Simulation summary

Formula & Space group & Theory & Remark & ΔE$_{f}$ [eV atom⁻¹] \\
\hline
AlGaBAs$_{3}$ & No. 186 & LDA & doubtful: it includes the strain energy of another functional's geometry & 0.2 \\